Calculations on ordered In₀.₂Al₀.₂Ga₀.₆P₀.₂As₀.₈ (Cm, no. 8) with PBEsol yield a directionally averaged hole effective mass (harmonic mean) of 0.112 mₑ, a highest Gamma-point phonon wavenumber of the calculated cell of 406.3 cm-1 and an energy of mixing ΔE_mix (reference states: InAl₄PAs₄ and InGa₄PAs₄, both in space group Cm) of -1.985 meV/atom. Calculations on ScGaCO (R3̄m, no. 166) with LDA yield a directionally averaged hole effective mass (harmonic mean) of 0.290 mₑ. With r2SCAN, we obtain for ordered Ga₀.₅Al₀.₅BN₂ (Pm, no. 6) a directionally averaged hole effective mass (harmonic mean) of 0.745 mₑ. Calculations on Li5HF4 (R-3m) with r2SCAN yield a directionally averaged hole effective mass (harmonic mean) of 1.559 mₑ. With mBJ, we obtain for AlNbO4 (P2/c) (remark: doubtful) a directionally averaged hole effective mass (harmonic mean) of 1.758 mₑ. With PBEsol, we obtain for TiSnS4 (I-4) a directionally averaged hole effective mass (harmonic mean) of 0.778 mₑ, an arithmetic mean of the Voigt and Reuss shear moduli of 9.78 GPa, a Hill Young's modulus E_H of 24.05 GPa, a single-crystal elastic constant C11 of 22.39 GPa and a single-crystal elastic constant C12 of 3.84 GPa. With r2SCAN, we obtain for SrAlInSnO₆ (R3, no. 146) (remark: doubtful) a directionally averaged hole effective mass (harmonic mean) of 2.680 mₑ. With PBEsol, we obtain for BeZn₃S₄ (I4̄2m, no. 121) a directionally averaged hole effective mass (harmonic mean) of 0.419 mₑ, an arithmetic mean of the Voigt and Reuss shear moduli of 40.66 GPa, a Hill Young's modulus E_H of 104.9 GPa, a single-crystal elastic constant C11 of 118.3 GPa, a single-crystal elastic constant C12 of 65.73 GPa and a single-crystal elastic constant C13 of 65.85 GPa.